* reaction MoCpCl2* → MoCl2* + (Cp)* on Mo(110): harmonic transition-state theory on r2SCAN+rVV10//rev-vdW-DF2 (remark: the same calculation in rev-vdW-DF2 missed its lab check on barriers; only an estimate, as no saddle converged) log10 of the forward rate constant in s⁻¹ at 200 °C 3.0, log10 of the forward rate constant in s⁻¹ at 300 °C 4.6, log10 of the forward rate constant in s⁻¹ at 400 °C 5.7, log10 of the reverse rate constant in s⁻¹ at 300 °C, per site at unit coverages 1.1
* reaction RhO(cod)* → Rh(cod)* + O* on Rh(111), cod: 1,5-cyclooctadiene: harmonic transition-state theory on RPBE//rev-vdW-DF2 log10 of the forward rate constant in s⁻¹ at 200 °C 12.3, log10 of the forward rate constant in s⁻¹ at 300 °C 12.4, log10 of the forward rate constant in s⁻¹ at 400 °C 12.4, log10 of the reverse rate constant in s⁻¹ at 300 °C, per site at unit coverages 10.3
* CH2C(C)CH2O* + O* -> CH2C(C)CHO* + OH* on Ru (10-15): harmonic transition-state theory on RPBE//rev-vdW-DF2 log10 of the forward rate constant in s⁻¹ at 200 °C, per site at unit coverages -4.7, log10 of the forward rate constant in s⁻¹ at 300 °C, per site at unit coverages -1.7, log10 of the forward rate constant in s⁻¹ at 400 °C, per site at unit coverages 0.4, log10 of the reverse rate constant in s⁻¹ at 300 °C, per site at unit coverages -1.3
* surface reaction SiH3CH3(a) → CH3(a) + SiH3(a) over Si-terminated PtSi(011) (axes b < a < c): harmonic transition-state theory on r2SCAN+rVV10//rev-vdW-DF2 (remark: the same calculation in rev-vdW-DF2 missed its lab check on barriers) log10 of the forward rate constant in s⁻¹ at 200 °C -0.5, log10 of the forward rate constant in s⁻¹ at 300 °C 1.6, log10 of the forward rate constant in s⁻¹ at 400 °C 3.0, log10 of the reverse rate constant in s⁻¹ at 300 °C, per site at unit coverages -12.6, log10 of the reaction probability per gas-surface collision at 300 °C -10.6
* surface reaction BF2_ads → BF_ads + F_ads on single-crystal Ir(211): harmonic transition-state theory on r2SCAN+rVV10//rev-vdW-DF2 (remark: the same calculation in rev-vdW-DF2 missed its lab check on barriers) log10 of the forward rate constant in s⁻¹ at 200 °C 4.2, log10 of the forward rate constant in s⁻¹ at 300 °C 5.5, log10 of the forward rate constant in s⁻¹ at 400 °C 6.5, log10 of the reverse rate constant in s⁻¹ at 300 °C, per site at unit coverages 4.6
* the reaction cyclo[CH(SiCl)CHCHCHCH]* → (Cp)* + SiCl* on Si-terminated ZrSi2(021) (axes c < a < b): harmonic transition-state theory on optB88-vdW//rev-vdW-DF2 (remark: the same calculation in rev-vdW-DF2 missed its lab check on barriers) log10 of the forward rate constant in s⁻¹ at 200 °C 11.3, log10 of the forward rate constant in s⁻¹ at 300 °C 11.8, log10 of the forward rate constant in s⁻¹ at 400 °C 12.1, log10 of the reverse rate constant in s⁻¹ at 300 °C, per site at unit coverages 5.6